First-principles data

Calculations on TiSn(BO3)2 in R-3 with DFT (r2SCAN) yield a density of 4.24 g/cm3, a decomposition energy (negative if stable) of 66 meV per atom and a cohesive energy (E_coh) of 6.24 eV/atom.
With DFT (r2SCAN), we obtain for As2Mg2Zn in P21/m, monoclinic a density of 4.30 g/cm3, a decomposition energy (negative if stable) of 17 meV per atom and a cohesive energy (E_coh) of 2.72 eV/atom.